First-principles data

Calculations on the reaction of [Co(C3H4N2)(H2O)5]³⁺ with C3H4N2 in water to yield [Co(C3H4N2)2(H2O)4]³⁺ and H2O (ligand, in any protonation state: pyrazole) with PBE0-D3(BJ)/SMD//B3LYP-D4 with 12 explicit outer waters (remark: the same calculation in ωB97M-V/SMD missed its lab check; the method's mean absolute error on like measurements is 3.3 log units) yield a binding constant expressed as log10 K at 25 °C of 6.0.
Calculations on [Pb(C3H4N2)(H2O)3]^2+ + C3H4N2 <=> [Pb(C3H4N2)2(H2O)2]^2+ + H2O (aqueous) (ligand, in any protonation state: imidazole) with r2SCAN-D4/SMD//B3LYP-D4 with no outer waters (remark: the same calculation in ωB97M-V/SMD missed its lab check; the method's mean absolute error on like measurements is 10.1 log units) yield a binding constant expressed as log10 K at 25 °C of 1.2.
With ωB97M-V/SMD//B3LYP-D4 with 12 explicit outer waters, we obtain for the ligand substitution [Ru(C2H8N2)(H2O)4]²⁺ + C2H8N2 ⇄ [Ru(C2H8N2)2(H2O)2]²⁺ + 2 H2O in aqueous medium (ligand, in any protonation state: ethylenediamine) (remark: this method missed its lab check; the method's mean absolute error on like measurements is 2.5 log units; a structure keeps a stray imaginary mode) a binding constant expressed as log10 K at 25 °C of 17.6 and a Δ_rG⦵(25 °C) of -100.4 kJ mol⁻¹.
With PBE0-D3(BJ)/SMD//B3LYP-D4 with 12 explicit outer waters, we obtain for the aqueous equilibrium [CuI(H2O)4]⁺ + I⁻ ⇌ [CuI2(H2O)3] + H2O (remark: the same calculation in ωB97M-V/SMD missed its lab check; the method's mean absolute error on like measurements is 3.3 log units) a binding constant expressed as log10 K at 25 °C of -1.9.
Calculations on the displacement of one H2O from [Au(CH2N5)(H2O)] by CH2N5⁻ to yield [Au(CH2N5)2]⁻ in water (ligand, in any protonation state: 5-aminotetrazolate) with ωB97M-V/SMD//B3LYP-D4 with no outer waters (remark: this method missed its lab check; the method's mean absolute error on like measurements is 9.3 log units) yield a binding constant expressed as log10 K at 25 °C of 12.2 and a Δ_rG⦵(25 °C) of -69.7 kJ mol⁻¹.
Calculations on [V(H2O)6]³⁺(aq) + C2H6O7P2²⁻(aq) ⇌ [V(C2H6O7P2)(H2O)4]⁺(aq) + 2 H2O (ligand, in any protonation state: 1-hydroxyethane-1,1-diphosphonate) with r2SCAN-D4/SMD//B3LYP-D4 with no outer waters (remark: the same calculation in ωB97M-V/SMD missed its lab check; the method's mean absolute error on like measurements is 10.1 log units) yield a binding constant expressed as log10 K at 25 °C of 26.4.
Calculations on the reaction [Zn(H2O)6]²⁺ + C7H3NO4²⁻ ⇌ [Zn(C7H3NO4)(H2O)4] + 2 H2O in aqueous solution (ligand, in any protonation state: dipicolinate) with ωB97M-V/SMD//B3LYP-D4 with no outer waters (remark: this method missed its lab check; the method's mean absolute error on like measurements is 9.3 log units) yield a binding constant expressed as log10 K at 25 °C of 15.0 and a Δ_rG⦵(25 °C) of -85.8 kJ mol⁻¹.
Calculations on the aqueous equilibrium [V(H2O)6]³⁺ + NO3⁻ ⇌ [V(NO3)(H2O)5]²⁺ + H2O (ligand, in any protonation state: nitrate) with ωB97M-V/SMD//B3LYP-D4 with 12 explicit outer waters (remark: this method missed its lab check; the method's mean absolute error on like measurements is 2.5 log units) yield a binding constant expressed as log10 K at 25 °C of -5.5 and a Δ_rG⦵(25 °C) of 31.2 kJ mol⁻¹.
With r2SCAN-D4/SMD//B3LYP-D4 with 12 explicit outer waters, we obtain for the aqueous equilibrium [Bi(C2H5NO2)(OH)(H2O)3]²⁺ + C2H4NO2⁻ ⇌ [Bi(C2H4NO2)2(H2O)4]⁺ (ligand, in any protonation state: glycinate) (remark: the same calculation in ωB97M-V/SMD missed its lab check; the method's mean absolute error on like measurements is 2.9 log units) a binding constant expressed as log10 K at 25 °C of 6.5.
Calculations on the aqueous equilibrium [Pt(C2H8N2)(H2O)2]²⁺ + C2H8N2 ⇌ [Pt(C2H8N2)2]²⁺ + 2 H2O (ligand, in any protonation state: ethylenediamine) with PBE0-D3(BJ)/SMD//B3LYP-D4 with no outer waters (remark: the same calculation in ωB97M-V/SMD missed its lab check; the method's mean absolute error on like measurements is 10.0 log units) yield a binding constant expressed as log10 K at 25 °C of 31.3.
With r2SCAN-D4/SMD//B3LYP-D4 with no outer waters, we obtain for the aqueous equilibrium [Ru(H2O)6]²⁺ + C10H12N2O8⁴⁻ ⇌ [Ru(C10H12N2O8)(H2O)]²⁻ + 5 H2O (ligand, in any protonation state: ethylenediaminetetraacetate) (remark: the same calculation in ωB97M-V/SMD missed its lab check; the method's mean absolute error on like measurements is 10.1 log units) a binding constant expressed as log10 K at 25 °C of 58.8.
With ωB97M-V/SMD//B3LYP-D4 with 12 explicit outer waters, we obtain for the ligand substitution [Zn(H2O)6]²⁺ + C4H13N3 ⇄ [Zn(C4H13N3)(H2O)3]²⁺ + 3 H2O in aqueous medium (ligand, in any protonation state: diethylenetriamine) (remark: this method missed its lab check; the method's mean absolute error on like measurements is 2.5 log units) a binding constant expressed as log10 K at 25 °C of 12.7 and a Δ_rG⦵(25 °C) of -72.5 kJ mol⁻¹.
With PBE0-D3(BJ)/SMD//B3LYP-D4 with 12 explicit outer waters, we obtain for the aqueous complexation reaction Pd(NO3)(H2O)3⁺ + NO3⁻ = Pd(NO3)2(H2O)2⁰ + H2O (ligand, in any protonation state: nitrate) (remark: the same calculation in ωB97M-V/SMD missed its lab check; the method's mean absolute error on like measurements is 3.3 log units) a binding constant expressed as log10 K at 25 °C of 1.8.
With r2SCAN-D4/SMD//B3LYP-D4 with 12 explicit outer waters, we obtain for the aqueous complexation reaction Ru(CH2N5)(H2O)5⁺ + CH2N5⁻ = Ru(CH2N5)2(H2O)4⁰ + H2O (ligand, in any protonation state: 5-aminotetrazolate) (remark: the same calculation in ωB97M-V/SMD missed its lab check; the method's mean absolute error on like measurements is 2.9 log units) a binding constant expressed as log10 K at 25 °C of 9.9.
Calculations on the reaction [Y(H2O)8]³⁺ + Br⁻ ⇌ [YBr(H2O)7]²⁺ + H2O in aqueous solution with ωB97M-V/C-PCM//B3LYP-D4 with no outer waters (remark: the same calculation in ωB97M-V/SMD missed its lab check) yield a binding constant expressed as log10 K at 25 °C of 3.4.
With ωB97M-V/SMD//B3LYP-D4 with 12 explicit outer waters plus a DLPNO-CCSD(T) correction found without them, we obtain for the ligand substitution [Cd(C2H8N2)(H2O)4]²⁺ + C2H8N2 ⇄ [Cd(C2H8N2)2(H2O)2]²⁺ + 2 H2O in aqueous medium (ligand, in any protonation state: ethylenediamine) (remark: the same calculation in ωB97M-V/SMD missed its lab check; the method's mean absolute error on like measurements is 2.3 log units; a structure keeps a stray imaginary mode) a binding constant expressed as log10 K at 25 °C of 7.9.
Calculations on the aqueous complexation reaction Pb(H3SiO4)(H2O)3⁺ + H3SiO4⁻ = Pb(H3SiO4)2(H2O)2⁰ + H2O (ligand, in any protonation state: silicate) with ωB97M-V/SMD//B3LYP-D4 with 12 explicit outer waters (remark: this method missed its lab check; the method's mean absolute error on like measurements is 2.5 log units) yield a binding constant expressed as log10 K at 25 °C of 4.6 and a Δ_rG⦵(25 °C) of -26.1 kJ mol⁻¹.
Calculations on the reaction [Ce(C2O4)(H2O)7]⁺ + C2O4²⁻ ⇌ [Ce(C2O4)2(H2O)4]⁻ + 3 H2O in aqueous solution (ligand, in any protonation state: oxalate) with r2SCAN-D4/SMD//B3LYP-D4 with no outer waters (remark: the same calculation in ωB97M-V/SMD missed its lab check; the method's mean absolute error on like measurements is 10.1 log units; Ce's f orbital was held fixed, which can move it by several kJ/mol) yield a binding constant expressed as log10 K at 25 °C of 10.1.
With LC-ωPBE-D3(BJ)/SMD//B3LYP-D4 with no outer waters, we obtain for the aqueous equilibrium [Ce(H2O)9]⁴⁺ + NO3⁻ ⇌ [Ce(NO3)(H2O)8]³⁺ + H2O (ligand, in any protonation state: nitrate) (remark: the same calculation in ωB97M-V/SMD missed its lab check; the method's mean absolute error on like measurements is 10.4 log units) a binding constant expressed as log10 K at 25 °C of 2.0.
Calculations on the aqueous-phase process [La(C3H2O4)(H2O)8]⁺ + C3H2O4²⁻ → [La(C3H2O4)2(H2O)7]⁻ + H2O (ligand, in any protonation state: malonate) with PBE0-D3(BJ)/SMD//B3LYP-D4 with 12 explicit outer waters (remark: the same calculation in ωB97M-V/SMD missed its lab check; the method's mean absolute error on like measurements is 3.3 log units) yield a binding constant expressed as log10 K at 25 °C of 0.2.
Calculations on the aqueous equilibrium [Cu(NH2OH)2]⁺ + NH2OH ⇌ [Cu(NH2OH)3]⁺ (ligand, in any protonation state: hydroxylamine) with PBE0-D3(BJ)/SMD//B3LYP-D4 with 12 explicit outer waters (remark: the same calculation in ωB97M-V/SMD missed its lab check; the method's mean absolute error on like measurements is 3.3 log units; a species may have a lower form) yield a binding constant expressed as log10 K at 25 °C of 0.0.
With LC-ωPBE-D3(BJ)/SMD//B3LYP-D4 with no outer waters, we obtain for the aqueous equilibrium [Sc(H2O)7]³⁺ + Br⁻ ⇌ [ScBr(H2O)5]²⁺ + 2 H2O (remark: the same calculation in ωB97M-V/SMD missed its lab check; the method's mean absolute error on like measurements is 10.4 log units) a binding constant expressed as log10 K at 25 °C of 7.4.
Calculations on the aqueous equilibrium [Co(H2O)6]³⁺ + C6H4N3⁻ ⇌ [Co(C6H5N3)(OH)(H2O)4]²⁺ + H2O (ligand, in any protonation state: benzotriazole) with PBE0-D3(BJ)/SMD//B3LYP-D4 with no outer waters (remark: the same calculation in ωB97M-V/SMD missed its lab check; the method's mean absolute error on like measurements is 10.0 log units) yield a binding constant expressed as log10 K at 25 °C of 22.6.
With r2SCAN-D4/SMD//B3LYP-D4 with no outer waters, we obtain for the conversion of aqueous [Pb(C3H4N2)(H2O)4]²⁺ to [Pb(C3H4N2)2(H2O)4]²⁺ by uptake of one C3H4N2 (ligand, in any protonation state: pyrazole) (remark: the same calculation in ωB97M-V/SMD missed its lab check; the method's mean absolute error on like measurements is 10.1 log units) a binding constant expressed as log10 K at 25 °C of -0.6.